DFT results

[r2SCAN+U] CuCr2O7 (Cmcm): E_f = -1.4 eV atom⁻¹
[r²SCAN] Ti₄Cd₅N₃ (R3̄m): E_f = -1.0 eV atom⁻¹
[r2SCAN+rVV10] CaAlGeH (P3m1): E_f = -0.6 eV atom⁻¹
[r2SCAN+rVV10] NaBaBi (P-62m): E_f = -1.0 eV atom⁻¹
[r²SCAN] Ba₃Sc₄O₉ (R3̄): E_f = -3.5 eV atom⁻¹
[r²SCAN] Mg₈Pt₄B (Fd3̄m): E_f = -0.7 eV atom⁻¹
[HSE] ZnO: E_f = -1.5 eV atom⁻¹; vs measured: formation enthalpy = -348.3 kJ/mol, or -1.805 eV/atom (zincite, 298 K)
[HSE06+D3] ZrCl2 (R-3m): E_f = -1.9 eV atom⁻¹; vs measured: ZrCl2 (phase not stated): formation enthalpy = -502 kJ/mol (298.15 K)
[r²SCAN] CaCN₂ (Pnma): E_f = -1.0 eV atom⁻¹; vs measured: CaCN2 (F5_1, R-3m): formation enthalpy = -350.6 kJ/mol, or -0.9084 eV/atom (298 K)
[r2SCAN+rVV10] AgSnSb₂Te₅ (P3m1): E_f = -0.1 eV atom⁻¹
[r²SCAN] Ni6InSb (P4/mmm): E_f = -0.1 eV atom⁻¹
[r²SCAN] La₂CuGaSi (Cmcm): E_f = -0.7 eV atom⁻¹